Computed values

formula & system & theory & remark & minimum interatomic distance to Cu [angstrom] \\
\hline
added Cu atom in a-Hf2Si2O5N2 & total cell charge 0, mean over cells of the lowest-energy site & r2SCAN & this method missed its lab check; a learned potential made the glass; charge or spin leaves the guest in some cells & 1.92 \\